Calculated properties

| formula | case | functional | remark | result |
|---|---|---|---|---|
| interstitial O atom in the vicinity of the a-HfO2/a-InGaZn4O7 interface | 0.3 Å into a-HfO2 from interface 2, q = +2: 1 O neighbours, q = -2: 1 Hf + 1 In + 1 Zn neighbours | TASK | one site in one model; a metastable level in HSE06; includes a wider rearrangement of the stack; the defect moves or rebonds away from this site; not converged with the cell's size; the same calculation in HSE06 missed its lab check | (0/-1) charge transition level above the a-InGaZn4O7 VBM 1.21 eV |
| defect complex of an oxygen vacancy and an added sulfur atom near the a-Al2O3/a-InGaZn4O7 heterointerface | 0.1 Å from interface 1 on the amorphous Al2O3 side | HISS | one site in one model; a metastable level in HSE06; the defect moves or rebonds away from this site; its depth differs with its charge; the same calculation in HSE06 missed its lab check | (+6/+4) charge transition level above the a-InGaZn4O7 VBM 1.52 eV |